With r²SCAN, we obtain for an In atom (bonded to 4 O; to 5 O without the defect; 2.58 Å from the defect) at an O vacancy (charge +2; the missing O was bonded to 3 In; nearest metals In at 2.4 Å, In at 2.6 Å, In at 2.9 Å, In at 2.9 Å and Zn at 3.2 Å) in amorphous phase of In-Ga-Zn-O with 10:1:1 cation stoichiometry (remark: such values missed their lab check, which had only other elements; a learned potential made the glass) a quadrupole coupling constant C_Q of ¹¹⁵In of -317 MHz and an asymmetry parameter of the nuclear quadrupole interaction of 0.69.
Calculations on an interstitial Cl atom (Cl_i) in WO3 (P21/c) with r2SCAN with HSE06 band edges (remark: a lower state may be missing) yield an E_ZPL (hole capture, initial charge -1) of 2.08 eV, a dFC (hole capture, initial charge state -1) of 0.97 eV, an average phonon energy for hole capture in charge state -1 of 42 meV, a Huang–Rhys factor S (lower bound, hole capture, q = -1) of 23.0, a ΔEb (classical, nonradiative hole capture, q = -1) of 0.31 eV and an emission FWHM at 300 K for hole capture in charge state -1 of 0.58 eV.
Calculations on the reaction MoF6 → MoF5* + F* at a full inhibitor layer of acetic acid (bound by AcOH + OH* → C2H3O2* + H2O; 3.4 per nm²) on amorphous SiO2 film surface with an areal OH density of 4.1/nm² (10 Pa gas pressure, 1.45 nm² cell) with transition-state theory on rev-vdW-DF2//r2SCAN+rVV10 (remark: not checked against measurements; an unconfirmed saddle; one patch of a glass that a learned potential made; the slab has a lower form; with estimated vibrations) yield a log10 k_fwd (k_fwd in s⁻¹, adsorbed reactant) at 400 °C of 2.3.
With r²SCAN, we obtain for polar orthorhombic (Pca21) ZrO2 with Nd on 6.25% of the cation sites and compensating vacancies on 1.56% of the O sites ((001) film at +2% biaxial strain, one quasi-random Zr30Nd2O63 cell, single domain, axis 1 the long one and 3 along the polarization as counted from fluorite) (remark: not checked against measurements) a d33,f (clamped film, out-of-plane) of -6.74 pm/V.
With ωB97M-V/SMD//B3LYP-D4, we obtain for Ge–Te oxidation by Br2(aq) in GeTe modeled as the GeH2(OH)-TeGeH3 cluster (3 more waters included explicitly, 1 mol dm⁻³ etchant, oxidation proceeds stepwise) (remark: this method missed its lab check; rough, as its top isn't a saddle) a largest free energy barrier at 25 °C measured from the reactants or any preceding minimum of 42.5 kJ mol⁻¹ and a log10 of the Eyring rate constant per bond (s⁻¹) at 25 °C and 1 M etchant of 5.3.
Calculations on an O atom (bonded to 1 In and 3 Zn at 1.92 to 2.25 Å) in amorphous phase of In-Ga-Zn-O with 5:1:3 cation stoichiometry (pristine structure from quench run 3) with HSE06 on r2SCAN geometries (remark: such values missed their lab check; a learned potential made the glass) yield a ¹⁷O quadrupolar coupling constant C_Q of 3.17 MHz.
Calculations on fcc Rh with GGA-PBEsol (remark: not checked against measurements) yield a specific Sharvin conductance, (001) plane of 2.39 ×10¹⁵ S/m², a specific Sharvin conductance, (110) plane of 2.33 ×10¹⁵ S/m², a specific Sharvin conductance, (111) plane of 2.22 ×10¹⁵ S/m² and a ⟨G/A⟩ in the ballistic limit, averaged over all plane normals of 2.33 ×10¹⁵ S/m².
With HSE06 on r2SCAN geometries, we obtain for an O atom (bonded to 2 In and 1 Ga; 3.34 Å from the defect) at an O vacancy (charge 0; the missing O was bonded to 2 In and 1 Ga; nearest metals In at 1.6 Å, In at 1.8 Å, In at 2.7 Å, Ga at 2.8 Å and Ga at 3.4 Å) in amorphous phase of In-Ga-Zn-O with 2:1:1 cation stoichiometry (remark: such values missed their lab check; a learned potential made the glass) a ¹⁷O quadrupolar coupling constant C_Q of 6.28 MHz.
Calculations on CoSi2 (Fm-3m) (stoichiometric crystal) with r2SCAN + transition-state theory with r2SCAN vibrations (remark: this method missed its lab check on diffusion in compounds; a lower path may exist) yield a local Arrhenius slope −kB ∂ln D/∂(1/T) at 300 °C for net-transport, non-tracer D of whole formula units of 3.83 eV and a formula-unit diffusion activation volume for net mass transport, not tracer diffusion of 0.44 atomic volumes.
Calculations on Ru(C2H5)(CO)2 on Ru(0001) with rev-vdW-DF2 yield a d_min(Ru_ads-Ru_surf) of 2.45 angstrom, a shortest interfacial C–Ru bond, adsorbate C to surface Ru of 2.00 angstrom, a longest Ru-C bond length in the adsorbate of 2.35 angstrom, an internal C-C bond length of the adsorbate of 1.49 angstrom, an intra-adsorbate Ru–H bond length of 1.88 angstrom and an intra-adsorbate C–H bond length of 1.19 angstrom.
With ωB97X-D3(BJ), we obtain for gaseous VEtCl3⁺ (singlet, cation of: trichloro(ethyl)vanadium) a V Hirshfeld charge of 0.47 e, a Hirshfeld charge on the ethyl group of 0.26 e and a partial charge per Cl atom (Hirshfeld) of 0.09 e.
With RPBE//rev-vdW-DF2, we obtain for an adlayer of NbCp on Si-terminated NbSi2(10-12) (supercell area of 2.05 nm²) (remark: not checked against measurements; the surface itself rearranges; lies above a mixture of thinner and denser layers in rev-vdW-DF2) an E_f per adsorbate at 4.4 nm⁻² (average, referenced to Nb(s), CH4(g) and H2(g)) of 6.39 eV.
With ωB97M-V//r2SCAN+rVV10, we obtain for N2H4 adsorbed on Ge(100)-(2×1), with one H on each dimer atom (coverage 0.78 per nm², intact) (remark: not checked against measurements) an E_ads (negative for stable adsorption) of -0.35 eV.
With scalar-relativistic PBE0, we obtain for an isolated pair of neutral N and V atoms (lowest electronic state found, head-on collision, by centre-of-mass energy) (remark: not checked against measurements) a closest-approach distance at 1000 eV of 0.3472 angstrom and a closest-approach distance at 3000 eV of 0.2141 angstrom.
Calculations on a single W atom adsorbed on Cu(100) at a biaxial strain of −1.5% with GGA-PBEsol (remark: the same calculation in r2SCAN+rVV10 missed its lab check on metal adatoms; functionals disagree on its spin) yield an E_ads (vs. isolated atom, negative = bound) of -4.135 eV.
Calculations on an Pt(100) substrate with a pseudomorphic Ta coating with r2SCAN+rVV10 yield a lattice mismatch strain with respect to the film's own bcc (100) (positive for a film in tension) of -15.7 % and a pseudomorphic biaxial strain against an fcc (100) layer at unchanged atomic volume (positive if stretched) of -5.4 %.
Calculations on V_O defect in the interface region of a-Al2O3 on a-SiO2 (distance from interface 1 into the amorphous Al2O3: 0.6 Å) with HISS (remark: one site in one model; a lower structure may be missing; the same calculation in HSE06 missed its lab check) yield a (+2/0) charge transition level above the VBM of amorphous Al2O3 of 3.36 eV.
Calculations on Si-site Mo at the commensurate tetragonal MoSi2(110)/TiN(111) heterointerface, N-terminated on the TiN side (interface area per antisite atom 0.71 nm², commensurate at 4:9 surface cells, 0.1° twist, TiN strains 0.9% / 0.6%) with r²SCAN (remark: not checked against measurements; an idealized interface, with no sites tried inside the TiN; the fracture surfaces are metastable) yield an antisite segregation energy to the free MoSi2 fracture surface relative to a substitutional site in bulk MoSi2 (negative if bound) of -3.51 eV.
With HSE, we obtain for an In atom (bonded to 2 O at 2.07 to 2.10 Å and 2 P at 2.52 to 2.54 Å; 0.7 Å into the InP from the interface) in a stack of In-terminated InP(001)/Al2O3 heterostructure (remark: one small model of the interface) a ground-state IAO charge of In of 0.86 e.
With r2SCAN+rVV10//rev-vdW-DF2, we obtain for the AlHCl* → AlH* + Cl* step on the Al-terminated γ-TiAl(110) slab (remark: the same calculation in rev-vdW-DF2 missed its lab check; the slab's lower magnetic state isn't used) a barrier height from the adsorbed reactant to the transition state of 0.34 eV.
Calculations on a Si dangling bond (back-bonded to two Ge and one O) near the HfO2/SiO2/Si0.75Ge0.25(001) interface with Si0.75Ge0.25 strained to Si (0.4 Å into the Si0.75Ge0.25 from interface 4, the lower (001) face of Si0.75Ge0.25 against SiO2, total charge 0, reaction: Si-H + HF → Si-F + H2) with r²SCAN (remark: one path at one site in one model; the products have a lower arrangement; only H's modes are counted; not checked against measurements) yield a zero-point energy correction to the forward activation energy, with hydrogen of -0.130 eV, a ZPE correction to the forward barrier (D) of -0.092 eV, a ZPVE correction to the reverse reaction barrier with H of 0.011 eV, a zero-point energy correction to the reverse barrier for deuterium of 0.008 eV, a reaction-energy shift from zero-point motion for ¹H of -0.141 eV and a zero-point energy correction to the reaction energy, with deuterium of -0.099 eV.
Calculations on a Ga atom (bonded to 5 O; 3.92 Å from the defect) at an O vacancy holding one H (charge +1; as H on metal; the missing O was bonded to 3 Ga; nearest metals Ga at 1.9 Å, Ga at 2.2 Å, Ga at 2.3 Å, Ga at 3.3 Å and Ga at 3.7 Å) in Ga2O3 (amorphous) with r²SCAN (remark: not checked against measurements; a learned potential made the glass; without the cell's charged background, about 0.2 eV higher per unit of positive charge; with the core hole its sign may differ) yield a Ga 1s binding energy shift in the initial-state approximation, relative to the Ga mean in the pristine film of -0.06 eV and a Ga 1s BE shift (initial state only, same atom, defective minus pristine) of -0.16 eV.
With LAK on r2SCAN geometries, we obtain for SnO2 (P42/mnm) with Sb on 3.12% of the Sn sites (8.6×10²⁰ cm⁻³) (periodic array of neutral dopants, at the undoped r2SCAN lattice, no spin-orbit coupling) (remark: the same calculation in HSE06 missed its lab check) a c-axis electron conductivity mass of the pristine host under equivalent rigid-band n-type doping of 0.335 m_e and an in-plane (⊥ c) electron optical mass for the rigid-band host at equal carrier concentration of 0.409 m_e.
Calculations on C2H4 adsorbate on a bare m-HfO2(-111) slab (not dissociated, surface concentration 0.76E14 cm-2) with RPBE-D3//r2SCAN+rVV10 yield an E_ads (negative for stable adsorption) of -0.53 eV.